At the rSCAN level, ordered YRh2Al0.5Ga1.5 (Amm2, orthorhombic) (remark: doubtful: it includes the strain energy of another functional's geometry) shows a ΔE_f of -0.9 eV per atom.

According to optB88-vdW, TaSiAs (P4/nmm, tetragonal) has an electronic DOS in a window of about ±0.2 eV centered on the Fermi energy of 0.270 states/eV per atom.

At the SevenNet-0 (machine-learned potential) level, Sc3Ni6Zn2In (Immm, orthorhombic) shows a Debye temperature from elastic constants of 184.6 K.

At the r²SCAN level, ordered Mg0.5Hg0.5S (R-3m, rhombohedral) (biaxial ε_∥ = -0.5%, (0001) plane) shows a lowest optical phonon frequency at Γ (imaginary shown as negative) of 83.68 cm-1, a mean high-frequency relative permittivity of 5.403, a zero-frequency electronic refractive index (directional average) of 2.324 and a birefringence Δn (n_e − n_o) of 0.826.

According to HSE, ordered Ta0.5Nb0.5Ir2Al3 (I4/mmm, tetragonal) has a ΔE_f of -0.9 eV per atom.

According to WC, LaCoIn5 (P4/mmm) has an electronic DOS in a window of about ±0.2 eV centered on the Fermi energy of 0.408 states/eV per atom.

According to r2SCAN+rVV10+SOC, Sc3ZnAl2 (P4/mmm) has a ΔE_f of -0.5 eV per atom.

According to HSE, KTl2TaO4 (Cm, monoclinic) has a computed direct band gap of 4.112 eV.

At the DD-RSH-CAM level, KCaBiI6 (P312, trigonal) (biaxial ε_∥ = -0.8%, (0001) plane) shows a computed direct band gap of 4.566 eV.

At the GGA-PBEsol level, ordered In0.75Ga0.25P0.25Sb0.75 (Pm, monoclinic) shows a volume of 31 Å3/atom.

At the PET-OMat-S (machine-learned potential) level, RuCu2Ti (F-43m, cubic) shows a volume of 13 Å3/atom.

At the SevenNet-l3i5 (machine-learned potential) level, V4SiTe8 (F-43m, cubic) shows a ΔE_f of -0.3 eV per atom.

According to RS-DDH, Mg2TiO4 (C2/m) has a computed direct band gap of 5.074 eV.

At the optB88-vdW level, ordered Ba0.8Ca0.2Se (R-3m, rhombohedral) shows a m_e* of 0.38 m_0.

According to GGA-PBEsol, Fe4Al3 (I4/mmm, tetragonal) (uniaxial [001] strain of +1.5%) has a net spin moment of 1.0 Bohr magnetons per atom.

According to MS1, MgPb2SSe2 (P-3m1, trigonal) has a ΔE_f of -0.7 eV per atom.